Simulation summary

crystal  space group  system  functional  remark  formation enthalpy [eV]
double perovskite Cs2NaSbCl6  Fm-3m, No. 225  neutral missing chlorine atom, supercell size: 40 atoms, reference: pure elements  LDA  doubtful: it includes the strain energy of another functional's geometry  3.28
Sr2Ag3In6 intermetallic  P31m, No. 157  neutral missing indium atom (10-fold site), supercell size: 33 atoms, reference: pure elements  r2SCAN  -  1.21
Fe2NiGa  F-43m  neutral Ga-on-Ni antisite, 32-atom cell, from the pure elements  LDA  doubtful: it includes the strain energy of another functional's geometry  0.60
W6PtNi  P4/mmm  neutral Pt-on-W antisite (next to 4 Ni and 8 W), 32-atom cell, from the pure elements  PBEsol  -  -0.90
As1 Li1 Mn1 O5  P-1, No. 2  neutral arsenic on the manganese site (site 1 of 2), supercell size: 32 atoms, reference: pure elements  mBEEF  doubtful: it includes the strain energy of another functional's geometry  2.14
Zr6MnS2  P31m  neutral S vacancy, 27-atom cell, from the pure elements  r2SCAN  doubtful: it includes the strain energy of another functional's geometry  4.82
scandium indium nitride (Sc4In3N7)  Imm2, No. 44  neutral indium on the scandium site (site 2 of 4), supercell size: 28 atoms, reference: pure elements  HSE06  doubtful: it includes the strain energy of another functional's geometry  4.55
Ca3YNi8  Cm  neutral Ca-on-Ni antisite (site 2 of 4), 36-atom cell, from the pure elements  LDA  doubtful: it includes the strain energy of another functional's geometry  1.61
barium palladium gold silicide (Ba2PdAu6Si)  R-3m, No. 166  neutral barium interstitial, supercell size: 30 atoms, reference: pure elements  r2SCAN-L  doubtful: it includes the strain energy of another functional's geometry  0.32
Ge1 O5 Sn3  P21, No. 4  neutral missing tin atom (site 3 of 3), supercell size: 36 atoms, reference: pure elements  optB86b-vdW  doubtful: it includes the strain energy of another functional's geometry  2.85
Mg3Ag4Al  R-3m  neutral Mg-on-Al antisite, 32-atom cell, from the pure elements  r2SCAN+D3(BJ)  doubtful: it includes the strain energy of another functional's geometry  -0.23
zirconium vanadium telluride (Zr2VTe6)  -  neutral missing tellurium atom (next to 1 V and 2 Zr) in a sheet, supercell size: 27 atoms, reference: pure elements  PBEsol  -  2.16